When Ga2Ce (P6/mmm) is measured, the band gap is 0 eV (AlB2 type, a metal, no gap). We ran r2SCAN on Ga2Ce in P6/mmm and found that its theoretical band-gap energy is 0.00 eV.
When MoAlO3 in P2_1/m is calculated with r2SCAN+U, the bulk modulus B is 126 GPa.
When a (-311)-oriented surface of PtGe15Te8Se8 in P1 is calculated with r2SCAN, the γ_surf is 0.19 J/m^2.
We ran r2SCAN on the (110) surface of epsilon-VO(PO4) in Cc (remark: may be polar) and found that its γ_surf is 1.20 J/m^2.
We ran r2SCAN+rVV10 on Zn2Na2S3 in C2/c and found that its cell volume per atom is 20.0 Å3/atom.
We ran r2SCAN on KNaS2 in P63/mmc and found that its r2SCAN-calculated ε_inf is 3.19.
We ran r2SCAN on FeTa in R-3m and found that its theoretical band-gap energy is 0.00 eV.
We ran r2SCAN+rVV10 on ordered Mg2In2.5Ga0.5 in P-1 and found that its modulus of rigidity is 16 GPa and its Young's modulus (Y) is 44 GPa.